Measurements on LiF (Fm-3m) find a zone-centre LO phonon of 637.1 cm⁻¹ (derived from TO frequency and measured dielectric constants, Lyddane-Sachs-Teller relation). We ran revPBE on B1 LiF and found that its highest zone-centre mode frequency (LO/TO splitting included) is 599 cm⁻¹ and its longitudinal optical phonon frequency at the Γ point is 599 cm⁻¹.
We ran BLYP on 312 MAX phase Ti3GeC2 (remark: the same as without the splitting, since it is a metal in BLYP) and found that its highest zone-centre mode frequency (LO/TO splitting included) is 628 cm⁻¹.
We ran HSEsol on Ag2 O4 W1 in Pnn2, #34 and found that its highest zone-centre mode frequency (LO/TO splitting included) is 947 cm⁻¹.
When Ti2AlC MAX phase in P63/mmc is calculated with r²SCAN+rVV10 (remark: the same as without the splitting, since it is a metal in r²SCAN+rVV10), the highest zone-centre mode frequency (LO/TO splitting included) is 655 cm⁻¹.